Hf4Pt2In5 (space group P2/m)
functional: AM05
remark: doubtful: it includes the strain energy of another functional's geometry
formation energy from the elements: -0.49 eV/atom

Ru4CoPtAl6 (space group P4/mmm)
functional: PET-OMat-S (machine-learned potential)
formation energy from the elements: -0.71 eV/atom

RhSn2 (space group Fm-3m)
functional: PET-MAD-S 1.6 (machine-learned potential)
formation energy from the elements: -0.41 eV/atom

TiMo2SSe5 (space group P3m1)
functional: rev-vdW-DF2
formation energy from the elements: -0.72 eV/atom

BaTeWO6 (space group P3)
functional: MS2
remark: doubtful: it includes the strain energy of another functional's geometry
formation energy from the elements: -2.09 eV/atom

TaW7 (space group I4/mmm)
functional: PET-MAD-S 1.6 (machine-learned potential)
formation energy from the elements: -0.04 eV/atom

Hf4Ni4TlInSb2 (space group I-4)
functional: r²SCAN+rVV10
remark: doubtful: it includes the strain energy of another functional's geometry
formation energy from the elements: -0.59 eV/atom

Hf3Ti3Ge2Si (space group P-62m)
functional: r2SCAN meta-GGA
formation energy from the elements: -0.79 eV/atom

TiNb3CN3 (space group P3m1)
functional: MACE-MPA-0 (machine-learned potential)
formation energy from the elements: -1.01 eV/atom

B2 zinc monoxide
functional: DFT (PBEsol)
formation energy from the elements: -0.79 eV/atom
expt.: ZnO (zincite, P63mc): formation enthalpy -348.28 kJ/mol (298 K)

zinc-blende titanium(IV) carbide
functional: MS-B86bl
formation energy from the elements: -0.19 eV/atom
expt.: TiC (Fm-3m): formation enthalpy -44.1 kcal/mol, or -0.956 eV/atom (298 K, composition TiC0.996, corrected with newer TiO2 formation heat, combustion calorimetry)

C12H4N2Te2 (space group P-1)
functional: vdW-DF-cx
remark: doubtful: it includes the strain energy of another functional's geometry
formation energy from the elements: 0.49 eV/atom